compound, symmetry, system, method, remark, result
4H-SiC, P63mc, "Be on Si's site next to Mg on Si's site, 4H polytype, charge -1, spin 1/2, on the hexagonal site of Si and the hexagonal site of Si, about C1 symmetry, nucleus: Si with 4 C at 1.84 to 1.91 Å, 1.87 Å from the atom with the most spin", hybrid DFT (HSE06), may be spin-contaminated; the isotropic part lacks core polarization, isotropic ²⁹Si hyperfine coupling a 32.1 MHz; axial ²⁹Si hyperfine coupling b (A∥ = a + 2b) -2.18 MHz
Cr3Si with an amorphous structure, -, "melt-quenched, begun with parallel moments, atoms at rest", PBEsol + Kubo-Greenwood, this method missed its lab check on glasses; from only one cell; a learned potential made the glass, residual resistivity of one spin channel alone (spin parallel to the starting moments) 290 μΩ cm; residual resistivity of one spin channel alone (spin antiparallel to the starting moments) 280 μΩ cm
zinc-blende indium(III) phosphide, "F-43m, no. 216", "phosphorus-on-indium antisite neighboring magnesium at the indium position, in its lowest form at each charge", hybrid DFT (HSE06), a charge isn't stable at this strain, "change in formation energy at a hydrostatic volume change of +1.5% (charge -1, Fermi level at the valence band top) 90 meV; change in formation energy at +2% biaxial strain in the (001) plane in the most favourable orientation (charge -1, Fermi level at the valence band top) -39 meV"
orthorhombic Si2CN4 (silicon carbodiimide nitride), "Aea2, no. 41", beryllium at the carbon position, r2SCAN with HSE06 band edges, -, zero phonon line (hole capture at charge -2) 3.14 eV; relaxation energy (hole capture at charge -2) 0.88 eV; mean phonon energy (hole capture at charge -2) 68 meV; classical barrier to nonradiative capture (hole capture at charge -2) 1.44 eV; emission width at 300 K (hole capture at charge -2) 0.62 eV